Calculated properties

crystal; space group; case; functional; remark; result
zinc(II) oxide; -; Na dopant on a Zn site paired with a Cu dopant on a Zn site, charge 0, spin 1, about Cs symmetry, nucleus: Cu with 4 O at 1.84 to 1.93 Å, part of the defect and with the most spin; HSE06; "transition-metal guests' couplings missed their lab check; much of the isotropic part may be the PAW potential's error; the orbital term is left out, and may be large"; Fermi contact contribution to the ⁶³Cu hyperfine coupling -275 MHz
monoclinic HfO2; P21/c; La on Hf's site next to interstitial Cu, charge +1, spin 1/2, about C1 symmetry, nucleus: Cu with 4 O at 1.91 to 1.92 Å and 2 Hf at 2.56 Å, part of the defect and with the most spin; r2SCAN on HSE06 geometries; "transition-metal guests' couplings missed their lab check; much of the isotropic part may be the PAW potential's error; the orbital term is left out, and may be large"; Fermi contact contribution to the ⁶³Cu hyperfine coupling -354 MHz
alpha-quartz SiO2; P3221; Hf on Si's site next to interstitial Cu, charge 0, spin 1/2, about C1 symmetry, nucleus: Cu with 2 O at 2.14 to 2.17 Å and 1 Hf at 2.61 Å, part of the defect and with the most spin; PBEsol on HSE06 geometries; "transition-metal guests' couplings missed their lab check; this charge is never the stable one; much of the isotropic part may be the PAW potential's error; the orbital term is left out, and may be large"; Fermi contact contribution to the ⁶³Cu hyperfine coupling 4410 MHz
cubic yttrium(III) oxide; -; Cu dopant on an Y site, charge +1, spin 1/2, on the Y site with 6 O at a mean 2.28 Å, about C1 symmetry, nucleus: Cu with 4 O at 1.86 to 1.91 Å, part of the defect, 3.23 Å from the atom with the most spin; r2SCAN on HSE06 geometries; transition-metal guests' couplings missed their lab check; "Fermi contact contribution to the ⁶³Cu hyperfine coupling -0.57 MHz; anisotropic part (A∥ − A_iso)/2 of the ⁶³Cu hyperfine interaction 3.27 MHz"
alpha-aluminium oxide; R-3c; Cu interstitial paired with a Zn dopant on an Al site, charge +1, spin 1/2, about C1 symmetry, nucleus: Cu with 6 O at 1.95 to 2.09 Å, 1 Zn at 2.18 Å and 1 Al at 2.28 Å, part of the defect and with the most spin; DD-PBE0 on HSE06 geometries; "transition-metal guests' couplings missed their lab check; much of the isotropic part may be the PAW potential's error; the orbital term is left out, and may be large"; Fermi contact contribution to the ⁶³Cu hyperfine coupling -299 MHz